Simulation summary

compound & symmetry & case & functional & result & measured \\
\hline
ZrTe2 & P63mc & - & DFT (LDA) & volume 28.3 Å³/atom & - \\
andalusite (Al$_{2}$SiO$_{5}$) & - & at a pressure of 8 GPa & evGW@r2SCAN & onset of strong absorption (10 per μm) 10.41 eV; reflectance at 589 nm 4.455 %; refractive index at 589 nm 1.535; extinction coefficient at 589 nm 0.000; refractive index at 193 nm 1.606; extinction coefficient at 193 nm 0.000 & Al2SiO5 (andalusite, Pnnm) at ambient pressure: refractive index = 1.64 (approximate average index) \\
ZnAlSbSe & R3m, No. 160 & - & PET-OMat-S (machine-learned potential) & lowest optical phonon at the zone centre (negative if imaginary) 50.57 cm⁻¹ & - \\
Ni$_{12}$AlP$_{3}$ (nickel aluminum phosphide) & P4/mmm, No. 123 & biaxial ε$_{∥}$ = -0.8%, (100) plane & DFT-r2SCAN & density of states within about 0.4 eV of the Fermi level 0.725 states/eV per atom; energy relative to the unstrained cell 1.316 meV/atom; mean in-plane stress, positive in tension -2.533 GPa & - \\
Mg$_{7}$Sn intermetallic & Fm-3m, No. 225 & - & DFT-HSE06 & computed band gap 0.00 eV & - \\
Sc$_{4}$Te$_{3}$Se & Cmmm, No. 65 & Imma chemical order, 42% hetero-pairs & DFT-PBEsol & density of states within about 0.4 eV of the Fermi level 0.611 states/eV per atom; energy relative to the Cmmm order 0.000 meV/atom & - \\
MgGaAlSe$_{2}$STe & P1, No. 1 & - & DFT-HSE06 & formation energy -0.96 eV/atom & - \\
Hg$_{3}$Be$_{5}$S$_{7}$Se & P3m1, No. 156 & biaxial ε$_{∥}$ = +1.6%, (10-10) plane & DFT-r2SCAN & volume 19.0 Å³/atom & - \\